## trigonal W2S3Se in P3m1
HSE results
calculated min. direct gap: 1.951 eV

## tetragonal Cd2SSe in P-4m2
PET-OMAD-S (machine-learned potential) results
average volume per atom: 26.4 Å^3/atom

## orthorhombic FeCo7 in Fmmm
GGA-PBE results
unit cell dimension a: 4.993 Å
unit cell dimension b: 7.057 Å
lattice constant c: 10.01 Å
density ρ: 8.820 g cm⁻³
average nearest-neighbor distance ⟨d_NN⟩: 2.476 Å
shortest Fe nearest-neighbour distance: 2.497 Å

## rhombohedral MgCdSSe in R3m, -1.2% uniaxial strain along [0001]
GGA-PBEsol results
unit cell dimension a: 4.179 Å
lattice constant c: 20.03 Å
density ρ: 4.074 g cm⁻³
average nearest-neighbor distance ⟨d_NN⟩: 2.488 Å
shortest S nearest-neighbour distance: 2.431 Å
longest S–neighbour distance in the first coordination sphere: 2.540 Å

## molybdenum disulphide, two-dimensional structure
GGA-PBE results
remark: without LO-TO splitting
highest phonon wavenumber at q = 0 (without LO–TO splitting): 459 cm-1

## rhombohedral CdZnTe2 in R3m
DFT-LDA results
softest optical mode frequency at q = 0 (negative if unstable): 34.92 cm-1

## trigonal Hg4Se3Te in P3m1
Stillinger-Weber (force field) results
average volume per atom: 29.5 Å^3/atom

## tetragonal LaCo2GeSi in I4mm, -1.5% biaxial strain in the (110) plane
GGA-PBEsol results
density of states within about 0.2 eV of the Fermi energy: 0.804 states/eV per atom
E(ε) − E(0): 5.673 meV atom⁻¹
mean biaxial stress (tension positive): -3.479 GPa

## Au3In3N2Sb2 in P4mm, at 2 GPa
DFT-LDA results
density of states within about 0.2 eV of the Fermi energy: 0.417 states/eV per atom

## monoclinic CsAuBr2Cl in Cm, +1% biaxial strain in the (100) plane
GGA-PBEsol results
unit cell dimension a: 10.68 Å
unit cell dimension b: 10.85 Å
lattice constant c: 7.776 Å
density ρ: 5.422 g cm⁻³
average nearest-neighbor distance ⟨d_NN⟩: 2.693 Å
shortest Cs nearest-neighbour distance: 3.793 Å

## trigonal WMoB in P3m1
GGA-PBEsol results
density ρ: 12.68 g cm⁻³
average nearest-neighbor distance ⟨d_NN⟩: 2.154 Å
unit cell dimension a: 3.059 Å
lattice constant c: 4.694 Å
average distance from the B site to its 6 nearest neighbors: 2.156 Å

## tetragonal tungsten triselenide in P4/mbm
DFT-LDA results
average volume per atom: 32.2 Å^3/atom